DFT results

Ru (0001), bare, reaction imidazole → C3H3N2* + H* (by C-H scission), 10 Pa gas pressure, 1.01 nm² cell; transition-state theory on r2SCAN+rVV10 (remark: this method missed its lab check on sticking probabilities; a lower path may exist); Arrhenius activation energy E<sub>a</sub> with the adsorbed state as initial state, T = 250 °C 0.35 eV; log10 of the attempt frequency for reaction from the adsorbed state in s⁻¹ at 250 °C 13.9; lg(k/s⁻¹) for the reaction starting from the adsorbed state, 250 °C 10.6; log10 of the back-reaction rate constant in s⁻¹ at 250 °C 5.9; log10 of the reactive uptake coefficient at 250 °C 0.0
methylated amorphous SiO2 (a model of SiOCH), with 2.8 Si-CH3 and 1.4 OH per nm², carrying the product of O-H* + Ru(dmpd)2 → O-Ru(dmpd)* + Hdmpd, reaction Ru(dmpd)* + H2 → RuH(dmpd)* + H* (with that H on an atom that held the fragment), 1.45 nm² cell, gas at 10 Pa; transition-state theory on rev-vdW-DF2//r2SCAN+rVV10 (remark: not checked against measurements; one patch of a glass that a learned potential made; the precursor's own reaction is doubtful; the product can fall back, so it assumes a further step that takes 1 s; the slab may have a lower form); base-10 logarithm of the per-site net rate in s⁻¹ at 150 °C, assuming no competing reactions -18.0; base-10 logarithm of the per-site net rate in s⁻¹ at 250 °C, assuming no competing reactions -16.5; base-10 logarithm of the per-site net rate in s⁻¹ at 350 °C, assuming no competing reactions -15.6; base-10 logarithm of the per-site net rate in s⁻¹ at 450 °C, assuming no competing reactions -14.8
Cu (111), bare, pentakis(dimethylamido)tantalum adsorbed on a full inhibitor layer of aniline (bound by aniline → C6H6N* + ½ H2; 5.4 per nm²), A = 1.48 nm² per cell; r2SCAN+rVV10 (remark: not checked against measurements); E<sub>ads</sub> of the molecule (negative = bound) -0.63 eV
non-crystalline HfO<sub>2</sub> with 6.7 surface OH groups per square nanometer, reaction O-H* + SiMe2(C2H4CF3)(NMe2) → O-SiMe2(C2H4CF3)* + HNMe2 (SiMe2(C2H4CF3)(NMe2) = (dimethylamino)dimethyl(3,3,3-trifluoropropyl)silane), 10 Pa gas pressure, 1.19 nm² cell; transition-state theory on HSE06-D3(BJ)//r2SCAN+rVV10 (remark: r2SCAN+rVV10 missed its lab check on sticking probabilities; a higher saddle may lie on the way; an upper limit; one patch of a glass that a learned potential made); base-10 logarithm of the per-site net rate in s⁻¹ at 150 °C, assuming no competing reactions -0.3; base-10 logarithm of the per-site net rate in s⁻¹ at 250 °C, assuming no competing reactions -0.9; base-10 logarithm of the per-site net rate in s⁻¹ at 350 °C, assuming no competing reactions -1.4; base-10 logarithm of the per-site net rate in s⁻¹ at 450 °C, assuming no competing reactions -1.7
bare W(110), bis(cyclopentadienyl)dihydridomolybdenum adsorbed on a full inhibitor layer of butanethiol (bound by BuSH → C4H9S* + ½ H2; 6.1 per nm²), 1.48 nm² cell; r2SCAN+rVV10; smallest adsorbate–inhibitor H–H separation 2.17 Å; height of the precursor Mo atom above the topmost heavy atom of the undisturbed layer 4.0 Å; Q<sub>Bader</sub>(adsorbate) 0.00 e
bare TiN(100), tricarbonyl(trimethylenemethane)ruthenium adsorbed on a full inhibitor layer of 1,3-dimethylimidazol-2-ylidene (bound by IMe → C5H7N2* + ½ H2; 3.4 per nm²), less one molecule per cell,, 1.78 nm² cell; r2SCAN+rVV10 (remark: not checked against measurements); E<sub>ads</sub> of the molecule (negative = bound) -0.83 eV
amorphous Si<sub>3</sub>N<sub>4</sub> bearing 4.3 fluorine atoms and 4.3 NH groups per square nanometer, reaction Ru(dmbd)(CO)3 → Ru(dmbd)(CO)2* + CO (Ru(dmbd)(CO)3 = tricarbonyl(2,3-dimethylbutadiene)ruthenium), A = 1.16 nm² per cell; rev-vdW-DF2//r2SCAN+rVV10 (remark: r2SCAN+rVV10 missed its lab check on barriers; a higher saddle may lie on the way; an unconfirmed saddle; its edge-sharing tetrahedra may be unusually reactive; one patch of a glass that a learned potential made; the slab has a lower form); activation barrier relative to the adsorbed state 1.77 eV; apparent activation energy relative to the separated reactants 1.08 eV
Mo (110), bare, reaction Ta(NtBu)(NMe2)3 → Ta(NtBu)(NMe2)2* + NMe2* (Ta(NtBu)(NMe2)3 = (tert-butylimido)tris(dimethylamido)tantalum) at a full inhibitor layer of (dimethylamino)trimethylsilane (bound by SiMe3(NMe2) → SiC5H14N* + ½ H2; 2.0 per nm²), 10 Pa gas pressure, 1.54 nm² cell; transition-state theory on optB88-vdW//r2SCAN+rVV10 (remark: not checked against measurements; from a constrained structure, not a true saddle; the inhibitors move aside, over an unknown barrier; the product can fall back, so it assumes a further step that takes 1 s; with estimated vibrations); base-10 logarithm of the per-site net rate in s⁻¹ at 150 °C, assuming no competing reactions -30.9; base-10 logarithm of the per-site net rate in s⁻¹ at 250 °C, assuming no competing reactions -28.6; base-10 logarithm of the per-site net rate in s⁻¹ at 350 °C, assuming no competing reactions -27.0